DFT results

With GGA-PBEsol, we obtain for BeHgZn₂S₄ [R3m] a lowest zone-centre optic mode frequency (negative when imaginary) of 28.90 cm^-1.